Calculated properties

Compound  Space group  System  Method  Remark  Result
hexagonal VZr₆Sb₂  P-62m  -  r2SCAN + SOC  -  MAE/V 0.0054 MJ/m³; magnetic anisotropy energy (MAE) 0.0067 meV per magnetic atom
stillwellite-type LaGeBO₅  P3₁  Ge on the B site (GeB), growth conditions most conducive to defect formation  r2SCAN with HSE06 band edges  further charges may be stable  formation energy at the VBM for charge state +1 -2.28 eV
orthorhombic Zn₄AgIrLa₂  Amm2  -  r²SCAN  -  electric field gradient Vzz at Ir 38.4 ×10²¹ V/m²; EFG asymmetry (Ir) 0.22; abs(CQ) for Ir 757 MHz; highest nuclear quadrupole resonance frequency of iridium 382 MHz
orthorhombic SnHgCu₂Te₂S₂  Fmm2  -  r2SCAN+rVV10  -  root-mean-square displacement of sulfur atoms along a at 298 K 0.114 Å; rms vibrational amplitude of S in the b direction at 298 K 0.119 Å; √⟨u_c²⟩ of S at 298 K 0.119 Å
rhombohedral Cr₃Mo₃Si₂  R32  -  r²SCAN  -  Weiss constant θ 33 K
amorphous Sc₀.₉Sn₀.₁O₁.₅₅/1L-WS₂ insulator-semiconductor interface  -  -  r²SCAN  a learned potential made the glass; this method failed its lab check  density ρ of the insulating film 4.028 g/cm³; gate dielectric optical permittivity ε_opt 4.208
monoclinic FeNiS₄  P2₁/c  -  r²SCAN  -  Néel temperature 280 K; MFA critical temperature Tc 337 K; Weiss constant θ 37 K; total magnon bandwidth W_mag 117 meV; maximum magnon velocity 39 km s⁻¹
monoclinic AuCo₃La₃  P2₁/m  -  r²SCAN  -  DOS at the Fermi level 0.86 per eV per atom; bare linear specific-heat coefficient γb 14.14 mJ/(mol K²); N(EF) with SOC 0.87 per eV per atom